DFT results

* AuInS2 (Pmn21): PET-OMAD-S (machine-learned potential) frequency of the lowest Γ-point optical mode (negative values denote imaginary frequencies) -43.08 1/cm